the AlGa5Mn6(010) surface (space group Cmmm) (t_film = 5.7 Å) was studied in r2SCAN meta-GGA, where its electron work function equals 4.4 eV.
Within HSE06 hybrid DFT, a neutral N interstitial in Ta2W3Mo2 (space group C2/m) (28-atom cell, from the pure elements) (remark: doubtful: it includes the strain energy of another functional's geometry) is found to have an E_f of -0.5 eV.
Within HSE06 hybrid DFT, Ba2Sr2Ge2AsSe7 (space group P1) (close pair) (remark: doubtful: the reference from which the result counts may be unsound) is found to have an E(pair) − E(isolated defects) of -1.125 eV.
Within r2SCAN+rVV10, BaPtGe3 (space group I4mm) is found to have a DOS near EF (about ±0.4 eV) of 0.322 states/eV per atom.
the CoMnSn4(100) surface (space group I422) (t_film = 6.4 Å) was studied in DFT (PBEsol), where its average distance from each atom to its closest neighbor equals 2.574 Å, its geometric slab thickness excluding atomic radii equals 5.253 Å and its shortest interatomic distance equals 2.538 Å.
A neutral cadmium-site vacancy (site 2 of 3) in Cd2HgTe3 (space group P-4m2) (periodic cell with 24 atoms) was studied in DFT (PBEsol), where its theoretical E_LUMO − E_HOMO equals 0.000 eV.
Iron substituting for cobalt in Al5CoCu2Ru2 (space group P4mm) (1 in every 4 substituted) was studied in PET-OMat-S (machine-learned potential), where its substitution energy equals 0.4 eV.
Within DD-r2SCANH, RbNaCuAs (space group Ama2) is found to have a theoretical energy band gap of 1.7 eV.
Sulfur substituting for oxygen (site 2 of 4) in Ga2GeO5 (space group Pnnm) (1 in every 20 substituted) was studied in MS-B86bl (remark: doubtful: it includes the strain energy of another functional's geometry), where its substitution energy equals 3.2 eV.
Within r2SCAN+D3(BJ)-ATM, a sheet of InGaSeTe (space group P3m1) (3 layers) is found to have an energy of cleavage of 0.2 J/m2.
Within HSE06 hybrid DFT, gallium substituting for silicon in IrNiSi (space group F-43m) (1 in every 8 substituted) is found to have a substitution energy of 1.7 eV.
Arsenic substituting for tellurium (site 3 of 4) in Cd3MgTe4 (space group Cm) (1 in every 24 substituted) was studied in r2SCAN meta-GGA, where its unit-cell edge length a equals 17.07 Å, its lattice constant b equals 4.594 Å, its c-axis lattice parameter equals 7.978 Å, its doped-site bond distance d_avg, averaged over the 4 nearest neighbours equals 2.600 Å and its volume change per atom equals -0.952 %.